Calculated properties

| formula | space group | system | theory | calculated band gap [eV] |
|---|---|---|---|---|
| BaSr3Ge2Se8 | Pm, monoclinic | - | LDA | 1.22 |
| Hf3Mo | Immm, orthorhombic | - | r²SCAN+SOC | 0.00 |
| CaBr3 | P-1, triclinic | constrained to the SrBr3 lattice | evGW0@PBEsol | 4.02 |
| Ru2Pt | P63/mmc, hexagonal | - | optB88-vdW | 0.00 |
| HfTiNbIn | P4mm, tetragonal | - | rVV10 | 0.00 |
| perovskite-type SmRh3B | - | - | PBEsol+SOC | 0.00 |
| Mn5Fe | P-62m, hexagonal | [11-20]–[1-100] shear strain: +1.12% | optB88-vdW | 0.00 |
| Fe2Sb | P4/nmm, tetragonal | - | HSE03 | 0.00 |